Computed values

compound & symmetry & measured & theory & result \\
\hline
CsNi$_3$Se$_4$ & P6/mmm, hexagonal & - & r2SCAN meta-GGA & density 4.95 g cm⁻³; decomposition energy (negative if stable) 17 meV atom⁻¹; crystal binding energy relative to isolated atoms 3.68 eV per atom; N(E$_F$) 0.56 per eV per atom \\
Na$_2$Au & I4/mcm, tetragonal & - & r2SCAN+rVV10 & density 5.50 g cm⁻³; decomposition energy (negative if stable) -8 meV atom⁻¹; crystal binding energy relative to isolated atoms 2.26 eV per atom; N(E$_F$) 0.29 per eV per atom \\
defect chalcopyrite ZnGa2S4 & I-4 & density 3.8 g/cm³ (defect chalcopyrite, structure assignment uncertain) & r2SCAN+rVV10 & density 3.84 g cm⁻³; decomposition energy (negative if stable) -32 meV atom⁻¹; crystal binding energy relative to isolated atoms 3.74 eV per atom \\
ScNiBe & Cmcm & - & r2SCAN meta-GGA & density 4.81 g cm⁻³; crystal binding energy relative to isolated atoms 4.54 eV per atom; N(E$_F$) 0.65 per eV per atom \\
TaNi6Al & P63/mmc & - & r2SCAN meta-GGA & density 10.16 g cm⁻³; decomposition energy (negative if stable) 9 meV atom⁻¹; crystal binding energy relative to isolated atoms 5.34 eV per atom; N(E$_F$) 0.15 per eV per atom \\
Li$_2$MgSnS$_4$ & I$\bar{4}$, tetragonal & - & r2SCAN meta-GGA & density 2.66 g cm⁻³; decomposition energy (negative if stable) -10 meV atom⁻¹; crystal binding energy relative to isolated atoms 3.71 eV per atom \\
GdBi2O4Br & P4/mmm & - & r2SCAN meta-GGA & density 8.43 g cm⁻³; decomposition energy (negative if stable) -79 meV atom⁻¹; crystal binding energy relative to isolated atoms 4.79 eV per atom \\
Cu$_3$SiBS$_5$ & P1, triclinic & - & r2SCAN+rVV10 & density 4.08 g cm⁻³; decomposition energy (negative if stable) 30 meV atom⁻¹; crystal binding energy relative to isolated atoms 4.39 eV per atom \\
Zr3Ti2Si3 & P63/mcm & - & r2SCAN meta-GGA & density 5.38 g cm⁻³; decomposition energy (negative if stable) -38 meV atom⁻¹; crystal binding energy relative to isolated atoms 5.95 eV per atom \\
Fe$_5$Sc$_3$O$_{12}$ & P1, triclinic & - & DFT (PBE) & density 4.61 g cm⁻³; decomposition energy (negative if stable) 86 meV atom⁻¹; crystal binding energy relative to isolated atoms 5.76 eV per atom \\
SrDy$_2$O$_4$ & Pnma, orthorhombic & - & HSE06 hybrid DFT & density 7.75 g cm⁻³; decomposition energy (negative if stable) 3 meV atom⁻¹ \\
NaCuF$_3$ (sodium copper trifluoride) & Pnma, orthorhombic & - & r2SCAN meta-GGA & density 4.10 g cm⁻³; decomposition energy (negative if stable) -9 meV atom⁻¹ \\
EuIF & R$\bar{3}$m, rhombohedral & - & r2SCAN+rVV10 & density 5.83 g cm⁻³; decomposition energy (negative if stable) 138 meV atom⁻¹; crystal binding energy relative to isolated atoms 4.51 eV per atom \\
EuBe$_2$Ge$_2$ & I4/mmm, tetragonal & - & r2SCAN meta-GGA & density 6.40 g cm⁻³; crystal binding energy relative to isolated atoms 3.86 eV per atom; N(E$_F$) 0.23 per eV per atom \\
Zn$_2$P$_2$S$_6$ (zinc phosphorus trisulfide) & C2/m, monoclinic & density 3.24 g/cm³ (monoclinic, calculated from lattice parameters, X-ray) & r2SCAN meta-GGA & density 3.08 g cm⁻³; decomposition energy (negative if stable) 11 meV atom⁻¹; crystal binding energy relative to isolated atoms 3.27 eV per atom \\
wurtzite boron phosphide & - & BP (sphalerite, F-43m): density 2.9 g/cm³ (low-temperature form); BP (zincblende, F-43m): cohesive energy 5.2 eV per atom & r2SCAN meta-GGA & density 2.97 g cm⁻³; decomposition energy (negative if stable) 14 meV atom⁻¹; crystal binding energy relative to isolated atoms 5.26 eV per atom \\